Calculated properties

Formula; Space group; Functional; Atomic volume [Å³/atom]
NdCuPdO₄; No. 15; PBE; 12.4